Calculated properties

According to a mean-field microkinetic model on RPBE//rev-vdW-DF2 (worse than guessing on published processes), thermal ALD of Cu on Cu(111) from Cu(dmap)2, then O2 (doses: 10 Pa for 2 s then 100 Pa for 10 s, with 5 s purges, dmap: 1-dimethylamino-2-propoxide) (remark: this model missed its lab check; deposition by the precursor itself is probably false at low temperatures; the growth of metal is probably false, as such processes give oxides; the precursor already loosens a ligand as it lands; the model has no sink for the precursor's carbon, so any that stays limits growth; saturation is unsure, as dense layers rebuild the surface; no growth of Cu, with solid Cu2O favoured; that may be false, as this functional puts deposition too far uphill) has a net Cu growth per cycle (100 °C) of 0.00 atoms/nm², a net Cu growth per cycle (200 °C) of 0.00 atoms/nm² and a net Cu growth per cycle (300 °C) of 0.00 atoms/nm².